Computed values

Crystal & Case & Theory & Remark & Result \\
\hline
amorphous Ga2O3 & O atom (bonded to 3 Ga; 2.36 Å from the defect) at an O vacancy (charge +2; the missing O was bonded to 3 Ga; nearest metals Ga at 1.9 Å, Ga at 2.1 Å, Ga at 2.4 Å, Ga at 3.5 Å and Ga at 3.5 Å) & r2SCAN meta-GGA & not checked against measurements; a learned potential made the glass; without the cell's charged background, about 0.2 eV higher per unit of positive charge; with the core hole its sign may differ & initial-state ΔBE(O 1s) vs. the O mean in the defect-free film 0.22 eV; change in the atom's initial-state O 1s binding energy on introducing the defect 0.45 eV \\
amorphous In2O3 & O atom (bonded to 4 In; 3.61 Å from the defect) at interstitial H (charge -1; as H on metal; nearest metals In at 1.7 Å, In at 3.1 Å, In at 3.1 Å, In at 3.2 Å and In at 3.5 Å) & r2SCAN meta-GGA & not checked against measurements; a learned potential made the glass; usually not the lowest form at this charge; includes a lasting rearrangement of the glass; without the cell's charged background, about 0.2 eV higher per unit of positive charge; with the core hole its sign may differ & initial-state ΔBE(O 1s) vs. the O mean in the defect-free film 0.24 eV; change in the atom's initial-state O 1s binding energy on introducing the defect -0.04 eV \\
a-Ga-Zn-O (cation ratio Ga:Zn = 1:5) & O atom (bonded to 1 Ga and 2 Zn; 3.09 Å from the defect) at an O vacancy holding two H (charge +2; as one H on metal and a hydroxyl; the missing O was bonded to 4 Zn; nearest metals Zn at 1.9 Å, Zn at 2.0 Å, Zn at 2.4 Å, Zn at 2.7 Å and Zn at 3.5 Å) & r2SCAN meta-GGA & not checked against measurements; a learned potential made the glass; without the cell's charged background, about 0.2 eV higher per unit of positive charge; with the core hole its sign may differ & initial-state ΔBE(O 1s) vs. the O mean in the defect-free film -0.11 eV; change in the atom's initial-state O 1s binding energy on introducing the defect 0.16 eV \\
a-In-Ga-O (cation ratio In:Ga = 2:1) & O atom (bonded to 2 In and 1 Ga; 3.17 Å from the defect) at interstitial H (charge +1; as a hydroxyl; nearest metals In at 2.6 Å, In at 2.6 Å, In at 2.8 Å, Ga at 2.8 Å and Ga at 3.0 Å) & r2SCAN meta-GGA & not checked against measurements; a learned potential made the glass; without the cell's charged background, about 0.2 eV higher per unit of positive charge; with the core hole its sign may differ & initial-state ΔBE(O 1s) vs. the O mean in the defect-free film 0.17 eV; change in the atom's initial-state O 1s binding energy on introducing the defect -0.03 eV \\
amorphous In-Ga-Zn oxide (In:Ga:Zn = 1:3:6) & O atom (bonded to 1 In, 1 Ga and 1 Zn; 3.90 Å from the defect) at interstitial H (charge +1; as a hydroxyl; nearest metals Zn at 2.2 Å, Zn at 2.4 Å, Ga at 2.4 Å, In at 2.7 Å and Zn at 2.8 Å) & r2SCAN meta-GGA & not checked against measurements; a learned potential made the glass; without the cell's charged background, about 0.2 eV higher per unit of positive charge; with the core hole its sign may differ & initial-state ΔBE(O 1s) vs. the O mean in the defect-free film -0.45 eV; change in the atom's initial-state O 1s binding energy on introducing the defect 0.11 eV \\
a-In–Ga–Zn–O with cation ratio In:Ga:Zn = 2:1:3 & O atom (neighbours Zn at 1.98 Å (which has 4 O), In at 2.05 Å (4 O), In at 2.22 Å (6 O); 2.28 Å from the defect) at an O vacancy (charge +2; the missing O was bonded to 3 In and 1 Zn; nearest metals Zn at 2.1 Å, In at 2.2 Å, In at 2.4 Å, In at 2.6 Å and In at 3.5 Å) & r2SCAN meta-GGA & not checked against measurements; a learned potential made the glass; includes a lasting rearrangement of the glass; without the cell's charged background, about 0.2 eV higher per unit of positive charge; with the core hole its sign may differ & initial-state ΔBE(O 1s) vs. the O mean in the defect-free film 0.64 eV; change in the atom's initial-state O 1s binding energy on introducing the defect 1.00 eV \\
a-Ga-Zn-O (cation ratio Ga:Zn = 1:2) & O atom (bonded to 1 Ga and 3 Zn; 3.02 Å from the defect) at an O vacancy (charge 0; the missing O was bonded to 1 Ga and 2 Zn; nearest metals Zn at 1.3 Å, Ga at 1.6 Å, Zn at 1.7 Å, Zn at 3.4 Å and Ga at 3.5 Å) & r2SCAN meta-GGA & not checked against measurements; a learned potential made the glass; with the core hole its sign may differ & initial-state ΔBE(O 1s) vs. the O mean in the defect-free film 0.40 eV; change in the atom's initial-state O 1s binding energy on introducing the defect 0.01 eV \\
a-In–Ga–Zn–O with cation ratio In:Ga:Zn = 1:2:1 & O atom (bonded to 2 In and 2 Ga; 3.77 Å from the defect) at interstitial H (charge -1; as H on metal; nearest metals Ga at 1.6 Å, Ga at 1.8 Å, Ga at 2.8 Å, In at 3.0 Å and Ga at 3.2 Å) & r2SCAN meta-GGA & not checked against measurements; a learned potential made the glass; usually not the lowest form at this charge; without the cell's charged background, about 0.2 eV higher per unit of positive charge; with the core hole its sign may differ & initial-state ΔBE(O 1s) vs. the O mean in the defect-free film 0.11 eV; change in the atom's initial-state O 1s binding energy on introducing the defect -0.24 eV \\
a-In–Ga–Zn–O with cation ratio In:Ga:Zn = 2:3:1 & O atom (bonded to 3 In and 1 Zn; 2.71 Å from the defect) at an O vacancy with one H 3.4 Å away (charge -1; as H on metal; the missing O was bonded to 2 In, 1 Ga and 1 Zn; the metals nearest to the vacant site are In at 1.5 Å, In at 1.8 Å, In at 2.6 Å, In at 2.8 Å and Ga at 3.4 Å) & r2SCAN meta-GGA & not checked against measurements; a learned potential made the glass; metals trap two of the electrons, and in HSE06 such forms are almost never as stable as charge +1; without the cell's charged background, about 0.2 eV higher per unit of positive charge; with the core hole its sign may differ & initial-state ΔBE(O 1s) vs. the O mean in the defect-free film -0.39 eV; change in the atom's initial-state O 1s binding energy on introducing the defect 0.21 eV \\
amorphous In-Ga-Zn oxide (In:Ga:Zn = 1:4:1) & O atom (bonded to 1 In, 1 Ga and 1 Zn; 3.17 Å from the defect) at an O vacancy (charge +2; the missing O was bonded to 1 In, 2 Ga and 1 Zn; nearest metals In at 2.4 Å, Ga at 2.5 Å, Zn at 2.7 Å, Ga at 2.8 Å and Zn at 3.2 Å) & r2SCAN meta-GGA & not checked against measurements; a learned potential made the glass; includes a lasting rearrangement of the glass; without the cell's charged background, about 0.2 eV higher per unit of positive charge; with the core hole its sign may differ & initial-state ΔBE(O 1s) vs. the O mean in the defect-free film -0.46 eV; change in the atom's initial-state O 1s binding energy on introducing the defect 0.07 eV \\
a-In–Ga–Zn–O with cation ratio In:Ga:Zn = 5:1:3 & O atom (bonded to 4 In; to 3 In without the defect; 3.60 Å from the defect) at interstitial H (charge +1; as a hydroxyl; nearest metals In at 2.6 Å, In at 2.6 Å, In at 2.7 Å, In at 2.7 Å and In at 2.8 Å) & r2SCAN meta-GGA & not checked against measurements; a learned potential made the glass; without the cell's charged background, about 0.2 eV higher per unit of positive charge; with the core hole its sign may differ & initial-state ΔBE(O 1s) vs. the O mean in the defect-free film 0.02 eV; change in the atom's initial-state O 1s binding energy on introducing the defect 0.60 eV \\
a-In-Ga-O (cation ratio In:Ga = 1:1) & O atom (bonded to 3 Ga; 3.35 Å from the defect) at an O vacancy (charge +2; the missing O was bonded to 4 In; nearest metals In at 2.1 Å, In at 2.2 Å, In at 2.2 Å, In at 2.2 Å and Ga at 3.4 Å) & r2SCAN meta-GGA & not checked against measurements; a learned potential made the glass; without the cell's charged background, about 0.2 eV higher per unit of positive charge; with the core hole its sign may differ & initial-state ΔBE(O 1s) vs. the O mean in the defect-free film -0.13 eV; change in the atom's initial-state O 1s binding energy on introducing the defect -0.23 eV \\
a-In-Zn-O (cation ratio In:Zn = 1:5) & O atom (neighbours Zn at 1.96 Å (which has 4 O), Zn at 1.99 Å (4 O), Zn at 2.00 Å (4 O), In at 2.12 Å (5 O)), defect-free, melt-quenched sample 5 & r2SCAN meta-GGA & not checked against measurements; a learned potential made the glass & initial-state ΔBE(O 1s) vs. the O mean in the defect-free film 0.01 eV \\
a-In–Ga–Zn–O with cation ratio In:Ga:Zn = 4:2:3 & O atom (bonded to 2 In and 1 Ga; to 1 In, 1 Ga and 1 Zn without the defect; 3.29 Å from the defect) at an O vacancy (charge +2; the missing O was bonded to 1 In, 1 Ga and 1 Zn; nearest metals In at 2.3 Å, Zn at 2.7 Å, Zn at 2.7 Å, Ga at 3.2 Å and Ga at 3.4 Å) & r2SCAN meta-GGA & not checked against measurements; a learned potential made the glass; includes a lasting rearrangement of the glass; without the cell's charged background, about 0.2 eV higher per unit of positive charge; with the core hole its sign may differ & initial-state ΔBE(O 1s) vs. the O mean in the defect-free film 0.01 eV; change in the atom's initial-state O 1s binding energy on introducing the defect -0.24 eV \\
amorphous In-Zn oxide (In:Zn = 1:2) & O atom (bonded to 2 In and 1 Zn; 3.15 Å from the defect) at an O vacancy holding one H (charge +1; as H on metal; the missing O was bonded to 4 Zn; nearest metals Zn at 1.9 Å, Zn at 1.9 Å, Zn at 2.4 Å, Zn at 3.1 Å and Zn at 3.2 Å) & r2SCAN meta-GGA & not checked against measurements; a learned potential made the glass; without the cell's charged background, about 0.2 eV higher per unit of positive charge; with the core hole its sign may differ & initial-state ΔBE(O 1s) vs. the O mean in the defect-free film 0.07 eV; change in the atom's initial-state O 1s binding energy on introducing the defect 0.16 eV \\
InGaZnO4 in the amorphous phase & O atom (bonded to 1 Ga and 2 Zn; 3.14 Å from the defect) at an O vacancy with one H 2.2 Å away (charge -1; as H on metal; the missing O was bonded to 1 Ga and 2 Zn; the metals nearest to the vacant site are Zn at 1.6 Å, Ga at 1.7 Å, Zn at 1.7 Å, Zn at 2.7 Å and Zn at 3.3 Å) & r2SCAN meta-GGA & not checked against measurements; a learned potential made the glass; it may ionize in a larger cell; metals trap two of the electrons, and in HSE06 such forms are almost never as stable as charge +1; without the cell's charged background, about 0.2 eV higher per unit of positive charge; with the core hole its sign may differ & initial-state ΔBE(O 1s) vs. the O mean in the defect-free film -0.29 eV; change in the atom's initial-state O 1s binding energy on introducing the defect 0.12 eV \\
a-In-Zn-O (cation ratio In:Zn = 1:1) & O atom (bonded to 1 In and 2 Zn; 3.20 Å from the defect) at interstitial H (charge -1; as H on metal; nearest metals Zn at 1.6 Å, Zn at 1.7 Å, In at 3.3 Å, Zn at 3.5 Å and In at 3.6 Å) & r2SCAN meta-GGA & not checked against measurements; a learned potential made the glass; usually not the lowest form at this charge; without the cell's charged background, about 0.2 eV higher per unit of positive charge; with the core hole its sign may differ & initial-state ΔBE(O 1s) vs. the O mean in the defect-free film -0.07 eV; change in the atom's initial-state O 1s binding energy on introducing the defect -0.03 eV \\
a-In–Ga–Zn–O with cation ratio In:Ga:Zn = 3:1:1 & O atom (bonded to 1 In and 2 Ga; 3.13 Å from the defect) at an O vacancy holding two H (charge +2; as one H on metal and a hydroxyl; the missing O was bonded to 1 In and 2 Ga; nearest metals Ga at 1.9 Å, Ga at 2.2 Å, In at 2.8 Å, In at 3.4 Å and In at 3.5 Å) & r2SCAN meta-GGA & not checked against measurements; a learned potential made the glass; without the cell's charged background, about 0.2 eV higher per unit of positive charge; with the core hole its sign may differ & initial-state ΔBE(O 1s) vs. the O mean in the defect-free film 0.34 eV; change in the atom's initial-state O 1s binding energy on introducing the defect 0.09 eV \\
amorphous In-Ga-Zn oxide (In:Ga:Zn = 1:3:2) & O atom (bonded to 3 Ga; 3.04 Å from the defect) at an O vacancy (charge 0; the missing O was bonded to 2 Ga and 1 Zn; nearest metals Ga at 1.5 Å, Ga at 1.5 Å, Zn at 2.0 Å, Ga at 2.9 Å and Zn at 3.5 Å) & r2SCAN meta-GGA & not checked against measurements; a learned potential made the glass; with the core hole its sign may differ & initial-state ΔBE(O 1s) vs. the O mean in the defect-free film 0.53 eV; change in the atom's initial-state O 1s binding energy on introducing the defect -0.09 eV \\
a-In–Ga–Zn–O with cation ratio In:Ga:Zn = 10:1:1 & O atom (bonded to 3 In; 3.01 Å from the defect) at interstitial H (charge +1; as a hydroxyl; nearest metals In at 2.6 Å, In at 2.6 Å, Zn at 2.7 Å, In at 2.8 Å and In at 3.3 Å) & r2SCAN meta-GGA & not checked against measurements; a learned potential made the glass; without the cell's charged background, about 0.2 eV higher per unit of positive charge; with the core hole its sign may differ & initial-state ΔBE(O 1s) vs. the O mean in the defect-free film 0.06 eV; change in the atom's initial-state O 1s binding energy on introducing the defect 0.10 eV \\
amorphous In-Ga-Zn oxide (In:Ga:Zn = 1:1:4) & O atom (bonded to 1 In and 3 Zn; 2.94 Å from the defect) at an O vacancy (charge 0; the missing O was bonded to 1 Ga and 2 Zn; nearest metals Ga at 1.5 Å, Zn at 1.7 Å, Zn at 2.2 Å, Zn at 3.1 Å and Zn at 3.2 Å) & r2SCAN meta-GGA & not checked against measurements; a learned potential made the glass; with the core hole its sign may differ & initial-state ΔBE(O 1s) vs. the O mean in the defect-free film 0.34 eV; change in the atom's initial-state O 1s binding energy on introducing the defect 0.06 eV \\
a-Ga-Zn-O (cation ratio Ga:Zn = 2:1) & O atom (bonded to 3 Ga; to 3 Ga and 1 Zn without the defect; 3.50 Å from the defect) at an O vacancy (charge +2; the missing O was bonded to 3 Ga; nearest metals Ga at 2.5 Å, Ga at 3.3 Å, Zn at 3.3 Å, Zn at 3.4 Å and Ga at 3.5 Å) & r2SCAN meta-GGA & not checked against measurements; a learned potential made the glass; includes a lasting rearrangement of the glass; without the cell's charged background, about 0.2 eV higher per unit of positive charge; with the core hole its sign may differ & initial-state ΔBE(O 1s) vs. the O mean in the defect-free film -0.71 eV; change in the atom's initial-state O 1s binding energy on introducing the defect -0.21 eV \\
a-Ga-Zn-O (cation ratio Ga:Zn = 5:1) & O atom (bonded to 2 Ga and 1 Zn; 2.35 Å from the defect) at interstitial H (charge -1; as H on metal; nearest metals Ga at 1.6 Å, Ga at 2.6 Å, Ga at 2.7 Å, Ga at 2.8 Å and Zn at 2.9 Å) & r2SCAN meta-GGA & not checked against measurements; a learned potential made the glass; usually not the lowest form at this charge; without the cell's charged background, about 0.2 eV higher per unit of positive charge; with the core hole its sign may differ & initial-state ΔBE(O 1s) vs. the O mean in the defect-free film 0.01 eV; change in the atom's initial-state O 1s binding energy on introducing the defect -0.16 eV \\
a-In-Zn-O (cation ratio In:Zn = 5:1) & O atom (bonded to 3 In; 2.90 Å from the defect) at interstitial H (charge -1; as H on metal; nearest metals In at 1.9 Å, In at 1.9 Å, In at 3.2 Å, In at 3.2 Å and In at 3.5 Å) & r2SCAN meta-GGA & not checked against measurements; a learned potential made the glass; usually not the lowest form at this charge; includes a lasting rearrangement of the glass; without the cell's charged background, about 0.2 eV higher per unit of positive charge; with the core hole its sign may differ & initial-state ΔBE(O 1s) vs. the O mean in the defect-free film -0.17 eV; change in the atom's initial-state O 1s binding energy on introducing the defect 0.19 eV \\